| Crystal | Case | Theory | Remark | Result |
|---|---|---|---|---|
| a regular O atom near the interface of SiO2 on 4H-SiC(1-100) | 2.0 Å into the amorphous SiO2 from interface 1, total charge +1, reaction: among the atoms of H in a bond of the channel, a step that breaks C-H and forms O-H | HSE06 + transition-state theory with a kT/h prefactor | one path at one site in one model; a more direct path may be much lower; not checked against measurements | lg(kf/s⁻¹), ZPE-corrected, at 125 °C -6.9; lg(kf/s⁻¹), ZPE-corrected, at 400 °C 1.4 |
| Ge dangling bond back-bonded to two Ge and one O near the GeO2/Ge(001) interface | 0.9 Å into the Ge from interface 1, total charge -1, reaction: Ge-H → H in one of that atom's back bonds | HSE06 + transition-state theory with a kT/h prefactor | one path at one site in one model; a carrier stays in the bands, so the reacting atoms have another charge; not checked against measurements | lg(kf/s⁻¹), ZPE-corrected, at 125 °C -4.4; lg(kf/s⁻¹), ZPE-corrected, at 400 °C 2.9; zero-point-corrected log10 of the reverse reaction rate in s⁻¹ at 125 °C 5.4; zero-point-corrected log10 of the reverse reaction rate in s⁻¹ at 400 °C 8.7 |
| SiO2 on Si(001) (model 2) | Si dangling bond (backed by three Si, a centre of the Pb family) near the interface, 1.2 Å into the Si from interface 2, total charge 0, reaction: Si-H + NH3 → Si-NH2 + H2 | HISS + transition-state theory with a kT/h prefactor | one path at one site in one model; the bonds that change differ from those named; not checked against measurements | lg(kf/s⁻¹), ZPE-corrected, at 125 °C -12.5; lg(kf/s⁻¹), ZPE-corrected, at 400 °C -1.9 |